| Formula | Space group | Case | Theory | Remark | Result |
|---|---|---|---|---|---|
| elemental silicon | Fd-3m, No. 227 | struck Si lattice atom, PKA coordinated by 4 Si, 144-atom supercell, 0 K, recoil direction [1 0.47 0.85], 16° from the direction to a bonded neighbor, impact parameter 0.7 Å with the Si atom 2.3 Å ahead, single trajectory, PKA energy 14.3 eV | r²SCAN molecular dynamics | - | potential energy relative to the perfect crystal at 3.43 fs 1.00 eV; potential energy relative to the perfect crystal at 5.83 fs 3.18 eV; potential energy relative to the perfect crystal at 8.54 fs 6.42 eV; potential energy relative to the perfect crystal at 12.15 fs 7.38 eV; potential energy relative to the perfect crystal at 17.55 fs 4.12 eV; potential energy relative to the perfect crystal at 25.17 fs 4.76 eV |
| Al2O3 | - | recoiling O atom, corundum structure, bonded to 4 Al, 190-atom cell at 0 K, kicked about 3° off [11-20], 24° from pointing at a bonded neighbour, on a line that passes 0.2 Å from the O atom 4.8 Å ahead, one trajectory after a recoil of 42.8 eV | r2SCAN | not checked against measurements | max. PE over trajectory frames (perfect lattice taken as zero) 30.37 eV |